Calculated properties

C adlayer on the mixed Ni/Si-terminated NiSi(111) surface, slab cell with a surface area of 1.16 nm² by rev-vdW-DF2 => work function Φ at 0.9 nm⁻² 4.84 eV, adsorbate Bader charge, averaged over the adlayer, at 0.9 adsorbates/nm² -2.21 e, work function Φ at 5.2 nm⁻² 4.81 eV, adsorbate Bader charge, averaged over the adlayer, at 5.2 adsorbates/nm² -2.20 e
orthorhombic Ru$_{2}$Si [Pnma, No. 62], freestanding [001]-oriented nanowire, 0.45 nm in diameter,, wire stoichiometry Ru$_{6}$Si$_{3}$, 9 atoms in the 1D unit cell by RPBE on rescaled r2SCAN geometries (remark: this method missed its lab check on elements' work functions; partly reconstructed from the ideal cut) => electron work function 4.24 eV
self-adsorbed atomic Mo on Mo(111), slab cell with a surface area of 1.2 nm² by rev-vdW-DF2 (remark: lies above a mixture of thinner and denser layers in rev-vdW-DF2) => work function Φ at 11.6 nm⁻² 4.24 eV, adsorbate Bader charge, averaged over the adlayer, at 11.6 adsorbates/nm² -0.12 e, work function Φ at 13.3 nm⁻² 4.24 eV, adsorbate Bader charge, averaged over the adlayer, at 13.3 adsorbates/nm² -0.09 e
layer of SiH adsorbed on the scandium/silicon-terminated (010) facet of ScSi (indexed with c < a < b), slab cell with a surface area of 1.16 nm² by rev-vdW-DF2 => work function Φ at 6.9 nm⁻² 4.59 eV, adsorbate Bader charge, averaged over the adlayer, at 6.9 adsorbates/nm² -0.39 e, work function Φ at 8.6 nm⁻² 4.68 eV, adsorbate Bader charge, averaged over the adlayer, at 8.6 adsorbates/nm² -0.35 e, work function Φ at 10.3 nm⁻² 4.75 eV, adsorbate Bader charge, averaged over the adlayer, at 10.3 adsorbates/nm² -0.33 e
Au [Fm-3m], free-standing 0.55 nm diameter [110] nanowire, 4 atoms per repeat by RPBE on rescaled r2SCAN geometries (remark: this method missed its lab check on elements' work functions) => electron work function 5.10 eV
C$_{6}$H$_{6}$-covered Si-terminated C54-TiSi$_{2}$(111), slab cell with a surface area of 1.36 nm² by rev-vdW-DF2 => work function Φ at 0.7 nm⁻² 4.44 eV, adsorbate Bader charge, averaged over the adlayer, at 0.7 adsorbates/nm² 0.01 e, work function Φ at 1.5 nm⁻² 4.39 eV, adsorbate Bader charge, averaged over the adlayer, at 1.5 adsorbates/nm² -0.01 e, work function Φ at 2.2 nm⁻² 4.33 eV, adsorbate Bader charge, averaged over the adlayer, at 2.2 adsorbates/nm² -0.02 e
Cl-adsorbed Al(111) (θ = 4.8 Cl/nm², initially adsorbate-free surface), 0.83 nm² slab cell by rev-vdW-DF2//r2SCAN+rVV10 (remark: a rebuilt layer, which a real surface needn't reach; r2SCAN+rVV10 missed its lab check on level shifts) => φ 5.27 eV, Φ(modified) − Φ(unmodified) 1.03 eV
initially bare TiN(111), ending in Ti, after replacing 3.2 N per nm² by 3 Cl each, 0.93 nm² slab cell by RPBE//r2SCAN+rVV10 (remark: its electronic state is in doubt; r2SCAN+rVV10's magnetism here may be an artefact) => φ 3.96 eV, Φ(modified) − Φ(unmodified) -0.39 eV